Calculated properties

The reaction O-H* + SnMe(NMe2)3 → O-Sn(NMe2)3* + CH4 (first ligand exchange) on α-cristobalite SiO2(101) with 4.9 single silanols per nm² (1.63 nm² cell) was studied in r²SCAN+rVV10 (remark: not checked against measurements), where its adsorption energy before reaction (negative if bound) equals -1.35 eV, its reaction energy (from the separated reactants to the separated products) equals -1.70 eV, its reaction energy (from the separated reactants to the adsorbed products, before desorption) equals -1.85 eV and its desorption energy of the gaseous product equals 0.15 eV.

The reaction NH3(g) + CH3* → NH2* + CH4(g) (exchange with a surface group; the molecule's H atom bonds to the surface group's C atom, and the rest of the molecule stays on the surface) at a surface In atom next to N on otherwise clean GaN(10-10) (a neighbouring N bears H, 1.32 nm² cell) was studied in HSE06-D3(BJ)//r²SCAN+rVV10 (remark: not checked against measurements), where its adsorption energy before reaction (negative if bound) equals -1.62 eV, its reaction energy (from the separated reactants to the separated products) equals -0.56 eV, its reaction energy (from the separated reactants to the adsorbed products, before desorption) equals -0.86 eV and its desorption energy of the gaseous product equals 0.29 eV.

Within HSE06-D3(BJ)//r²SCAN+rVV10, the reaction H2O(g) → OH* + H* (dissociative adsorption; OH goes to the Ga atom and H to the As atom) at a threefold atom at the trench's edge and the dimer atom that it bears (bare Ga and bare As) on clean GaAs(001)-β2(2×4) (2.55 nm² cell) (remark: not checked against measurements) is found to have an adsorption energy before reaction (negative if bound) of -0.83 eV and a reaction energy (from the separated reactants to the product) of -0.56 eV.

The reaction O-H* + SiMe3(NHSiMe3) → O-SiMe3* + SiMe3(NH2) (first ligand exchange) on m-HfO2(-111) surface with mixed hydroxylation, 2.3 bridging and 2.3 terminal OH per nm² (1.31 nm² surface cell) was studied in RPBE//r²SCAN+rVV10 (remark: not checked against measurements; a more strongly bound state lies off this path), where its adsorption energy before reaction (negative if bound) equals 1.08 eV.

The ligand transfer F* + In(CH3)3 → CH3* + InF(CH3)2, which hands CH3 to a top Sc atom (originally bonded to 5 F) on ScF3(100) at its fivefold site (1.62 nm² cell) was studied in rev-vdW-DF2//r²SCAN+rVV10 (remark: not checked against measurements), where its adsorption energy before reaction (negative if bound) equals -1.21 eV and its reaction energy (from the separated reactants to the separated products, in the surface's lowest form found) equals 1.61 eV.

The reaction N-SiH2(NHtBu)* + NH2 → N-SiH(NHtBu)* + NH3 (hydrogen abstraction by a radical; following N-H* + SiH2(NHtBu)2 → N-SiH2(NHtBu)* + tBuNH2; the grafted Si is bonded to one NH of the surface) on β-Si3N4(0001) functionalized with 6.0 NH2 and 6.0 NH per square nanometer (1.50 nm² supercell) was studied in r²SCAN+rVV10 (remark: not checked against measurements; no other adsorption site was searched), where its adsorption energy before reaction (negative if bound) equals -0.30 eV.

Within rev-vdW-DF2//r²SCAN+rVV10, the reaction Ge2H6(g) → Ge2H5* + H* (dissociative adsorption) at the two atoms of the upper terrace's last dimer (bare Si and bare Si) on clean 2×1-reconstructed Si(001) surface containing rebonded SB steps (4.73 nm² surface cell) (remark: not checked against measurements; the steps were kept buckled, though a level form with spins is lower in some methods) is found to have an adsorption energy before reaction (negative if bound) of -0.71 eV and a reaction energy (from the separated reactants to the product) of -2.24 eV.

The reaction O-Ta(NMe2)4* + H2O → O-Ta(NMe2)3(OH)* + HNMe2 (co-reactant's ligand exchange; following O-H* + Ta(NMe2)5 → O-Ta(NMe2)4* + HNMe2; the grafted Ta is bonded to one O and one OH of the surface) on amorphous Ta2O5 surface with an OH density of 4.7 nm⁻² (1.27 nm² surface cell) was studied in rev-vdW-DF2//r²SCAN+rVV10 (remark: not checked against measurements; one patch of a glass that a learned potential made), where its adsorption energy before reaction (negative if bound) equals -0.07 eV, its reaction energy (from the separated reactants to the separated products) equals 0.06 eV, its reaction energy (from the separated reactants to the separated products, at the best site found) equals -0.80 eV, its reaction energy (from the separated reactants to the adsorbed products, before desorption) equals -0.75 eV and its desorption energy of the gaseous product equals 0.81 eV.

Within HSE06-D3(BJ)//r²SCAN+rVV10, the etch step (*Ge)(*GeH)2GeI + I(g) → (*GeH)2GeI2 + *Ge• (I• breaking the Ge-Ge back bond) on Ge(110) with one H on each top Ge atom (1.36 nm² surface cell) (remark: not checked against measurements; without the halogen atom's spin-orbit coupling) is found to have an adsorption energy before reaction (negative if bound) of -0.64 eV and a reaction energy (from the separated reactants to the product) of -0.65 eV.

Within RPBE//r²SCAN+rVV10, the reaction O-H* + TiCl4 → O-TiCl3* + HCl (first ligand exchange) on α-Al2O3(1-102) bearing 4.1 terminal OH and 4.1 bridging OH per nm² (hydroxylated) (1.22 nm² supercell) (remark: not checked against measurements) is found to have an adsorption energy before reaction (negative if bound) of -0.10 eV.

Within HSE06-D3(BJ)//r²SCAN+rVV10, the reaction O-H* + TiCl4 → O-TiCl3* + HCl (first ligand exchange) on hydroxylated hexagonal La2O3(0001), with 10.0 OH per nm² (1.20 nm² cell) (remark: not checked against measurements; other bonds change too) is found to have an adsorption energy before reaction (negative if bound) of -3.96 eV.

The reaction Si3H8(g) + H* → SiH3* + Si2H6(g) (exchange with a surface group; the two bonds swap partners) at a surface Sn atom next to Ge on H-covered Ge(001)-2×1 (2.56 nm² cell) was studied in RPBE//r²SCAN+rVV10 (remark: not checked against measurements), where its adsorption energy before reaction (negative if bound) equals 0.43 eV, its reaction energy (from the separated reactants to the separated products) equals -0.31 eV, its reaction energy (from the separated reactants to the adsorbed products, before desorption) equals -0.02 eV and its desorption energy of the gaseous product equals -0.29 eV.

The etch step CH3Cl(g) → CH3 (on 1 P) + Cl (on 1 In) (CH3Cl breaking its C-Cl bond) on bare InP(110) (1.47 nm² cell) was studied in rev-vdW-DF2//r²SCAN+rVV10 (remark: not checked against measurements), where its adsorption energy before reaction (negative if bound) equals -0.49 eV and its reaction energy (from the separated reactants to the product) equals -1.64 eV.

Within rev-vdW-DF2//r²SCAN+rVV10, the ligand transfer O* + BF3 → O-BF2* + F*, which hands F to a top Ga atom (originally bonded to 3 O) on unmodified β-Ga2O3(010) surface (1.37 nm² surface cell) (remark: not checked against measurements; the surface is metastable, as it has a lower form) is found to have an adsorption energy before reaction (negative if bound) of -2.06 eV and a reaction energy (from the separated reactants to the product) of -2.45 eV.

The ligand transfer F* + TiCl4 → Cl* + TiFCl3, which hands Cl to a top Sn atom (originally bonded to 6 F; already with 1 Cl in place of as many F) on (001) surface of SnF4 (1.65 nm² surface cell) was studied in r²SCAN+rVV10 (remark: not checked against measurements), where its adsorption energy before reaction (negative if bound) equals -0.42 eV, its reaction energy (from the separated reactants to the adsorbed products, before desorption) equals 0.21 eV and its reaction energy (from the separated reactants to the separated products, in the surface's lowest form found) equals 0.42 eV.

Within HSE06-D3(BJ)//r²SCAN+rVV10, the reaction ZnEt2 → ZnEt* + Et* (dissociative adsorption) on bare rutile TiO2(110) (1.15 nm² surface cell) (remark: not checked against measurements; sensitive to the slab's thickness) is found to have an adsorption energy before reaction (negative if bound) of -1.12 eV and a reaction energy (from the separated reactants to the product) of -1.65 eV.

Within HSE06-D3(BJ)//r²SCAN+rVV10, the etch step SF6(g) → 2 F (each on 2 Sr) + SF4 (on 1 Sr), where the SF4 is held only through its F, with no bond from its S to the surface (SF6 breaking its S-F bond) on bare tetragonal SrTiO3(001), SrO-ended (1.21 nm² cell) (remark: not checked against measurements) is found to have an adsorption energy before reaction (negative if bound) of -0.30 eV and a reaction energy (from the separated reactants to the product) of 0.19 eV.

Within r²SCAN+rVV10, the reaction N-Ta(NtBu)(NEt2)2* + NH2 → N-Ta(NtBu)(NEt2)(NEtCHMe)* + NH3 (hydrogen abstraction by a radical; following N-H* + Ta(NtBu)(NEt2)3 → N-Ta(NtBu)(NEt2)2* + HNEt2; the grafted Ta is bonded to one N of the surface) on θ-TaN(0001) capped by a complete NH layer in place of the next N plane (0.89 nm² surface cell) (remark: not checked against measurements; a structure isn't fully relaxed; its electronic state is in doubt) is found to have an adsorption energy before reaction (negative if bound) of -0.25 eV, a reaction energy (from the separated reactants to the separated products) of -0.98 eV, a reaction energy (from the separated reactants to the separated products, at the best site found) of -2.26 eV and a reaction energy (from the separated reactants to the adsorbed products, before desorption) of -1.18 eV.

Within r²SCAN+rVV10, the ligand transfer F* + AlCl2(CH3) → Cl* + AlFCl(CH3), which hands Cl to a top Sn atom (originally bonded to 5 O and 1 F) on rutile-structured SnO2(110) after surface fluorination to 9.3 F/nm² (1.29 nm² surface cell) (remark: not checked against measurements; sensitive to the slab's thickness) is found to have an adsorption energy before reaction (negative if bound) of -1.39 eV, a reaction energy (from the separated reactants to the adsorbed products, before desorption) of -1.77 eV and a reaction energy (from the separated reactants to the separated products, in the surface's lowest form found) of -0.46 eV.

The reaction Si-H* + MgCp2 → Si-Mg(C5H5)* + CpH (ligand exchange on a hydrogen-ended surface) on Si0.5Ge0.5(100)-(2×1), with one H on each dimer atom (1.22 nm² cell) was studied in ωB97M-V//r²SCAN+rVV10 (remark: not checked against measurements; one random arrangement of the alloy), where its adsorption energy before reaction (negative if bound) equals -0.60 eV, its reaction energy (from the separated reactants to the separated products) equals 0.62 eV, its reaction energy (from the separated reactants to the adsorbed products, before desorption) equals 0.18 eV and its desorption energy of the gaseous product equals 0.44 eV.

The reaction AlMe2(OiPr) → AlMe(OiPr)* + Me* (dissociative adsorption) on uncovered W(110) surface (1.13 nm² surface cell) was studied in rev-vdW-DF2//r²SCAN+rVV10 (remark: not checked against measurements), where its adsorption energy before reaction (negative if bound) equals -2.58 eV, its reaction energy (from the separated reactants to the product) equals -2.81 eV and its reaction energy (from the separated reactants to the product, at the best site found) equals -3.07 eV.

Within ωB97M-V//r²SCAN+rVV10 with a CCSD(T) cluster correction, the reaction H(g) + SiH2Cl* → SiH2* + HCl(g) (abstraction by a radical) at a surface C atom on otherwise H-passivated diamond(001)-2×1 (H bonded to a neighbouring C, A = 1.01 nm² per cell) (remark: not checked against measurements) is found to have an adsorption energy before reaction (negative if bound) of 0.01 eV, a reaction energy (from the separated reactants to the separated products) of 0.33 eV, a reaction energy (from the separated reactants to the adsorbed products, before desorption) of 0.16 eV and a desorption energy of the gaseous product of 0.17 eV.

The ligand transfer O* + SF4 → O-SF3* + F*, which hands F to a top Sc atom (originally bonded to 5 O) on Sc2O3 (bixbyite), (111) surface, no adsorbates (1.67 nm² surface cell) was studied in ωB97M-V//r²SCAN+rVV10 (remark: not checked against measurements), where its adsorption energy before reaction (negative if bound) equals -0.88 eV.

Within r²SCAN+rVV10, the ligand transfer F* + SiCl3(CH3) → Cl* + SiFCl2(CH3), which hands Cl to a top Hf atom (originally bonded to 6 F) on (100) surface of HfF4 (1.52 nm² surface cell) (remark: not checked against measurements) is found to have an adsorption energy before reaction (negative if bound) of -0.77 eV, a reaction energy (from the separated reactants to the separated products) of -0.28 eV, a reaction energy (from the separated reactants to the adsorbed products, before desorption) of -0.86 eV and a desorption energy of the gaseous product of 0.57 eV.

Within r²SCAN+rVV10, the ligand transfer F* + AlCl(CH3)2 → Cl* + AlF(CH3)2, which hands Cl to a top Li atom (originally bonded to 5 F) on (100) surface of LiF (1.18 nm² surface cell) (remark: not checked against measurements) is found to have an adsorption energy before reaction (negative if bound) of -1.44 eV and a reaction energy (from the separated reactants to the separated products) of 0.08 eV.

Within rev-vdW-DF2//r²SCAN+rVV10, the reaction O-H* + Ti(NMe2)4 → O-Ti(NMe2)3* + HNMe2 (first ligand exchange) on hydroxylated bixbyite Y2O3(111), with 3.1 bridging OH per nm² (1.94 nm² cell) (remark: not checked against measurements; other bonds change too) is found to have an adsorption energy before reaction (negative if bound) of -1.75 eV.

The ligand transfer F* + SiCl3(CH3) → Cl* + SiFCl2(CH3), which hands Cl to a top Zn atom (originally bonded to 5 F) on ZnF2(110) (1.65 nm² cell) was studied in ωB97M-V//r²SCAN+rVV10 (remark: not checked against measurements), where its adsorption energy before reaction (negative if bound) equals -0.95 eV, its reaction energy (from the separated reactants to the separated products) equals -0.79 eV, its reaction energy (from the separated reactants to the adsorbed products, before desorption) equals -1.23 eV and its desorption energy of the gaseous product equals 0.44 eV.

Within HSE06-D3(BJ)//r²SCAN+rVV10 with a ωB97M-V cluster correction, the reaction B2H6(g) → BH3* + BH3(g) (dissociative adsorption; one BH3 stays on the Ga atom) at the two atoms of one dimer (bare Ge and bare Ga) on otherwise H-covered Ge(001)-2×1 (2.56 nm² cell) (remark: not checked against measurements) is found to have an adsorption energy before reaction (negative if bound) of -0.40 eV and a reaction energy (from the separated reactants to the separated products) of 0.58 eV.

The ligand transfer F* + Al(CH3)3 → CH3* + AlF(CH3)2, which hands CH3 to a top Mg atom (originally bonded to 5 F; already with 1 CH3 in place of as many F) on MgF2(110) (1.58 nm² cell) was studied in rev-vdW-DF2//r²SCAN+rVV10 (remark: not checked against measurements), where its adsorption energy before reaction (negative if bound) equals -1.12 eV.

Within r²SCAN+rVV10, the reaction Zn(C2H5)2(g) → ZnC2H5* + C2H5* (dissociative adsorption; ZnC2H5 goes to the Sb atom and C2H5 to the Ga atom) at two bonded surface atoms (bare Ga and bare Sb) on clean GaSb (110) facet (1.58 nm² surface cell) (remark: not checked against measurements) is found to have an adsorption energy before reaction (negative if bound) of -0.88 eV and a reaction energy (from the separated reactants to the product) of -1.35 eV.

The etch step CH2F2(g) → CH2F (on 1 O) + F (on 1 Ge) (CH2F2 breaking its C-F bond) on clean rutile GeO2(110) surface (1.07 nm² surface cell) was studied in RPBE//r²SCAN+rVV10 (remark: not checked against measurements; sensitive to the slab's thickness), where its adsorption energy before reaction (negative if bound) equals 0.14 eV and its reaction energy (from the separated reactants to the product) equals -0.87 eV.

Within rev-vdW-DF2//r²SCAN+rVV10, the reaction H2O(g) → OH* + H* (dissociative adsorption; OH goes to the In atom and H to the N atom) at two bonded surface atoms (bare In and bare N) on clean InN (11-20) facet (1.40 nm² surface cell) (remark: not checked against measurements) is found to have an adsorption energy before reaction (negative if bound) of -1.27 eV and a reaction energy (from the separated reactants to the product) of -1.42 eV.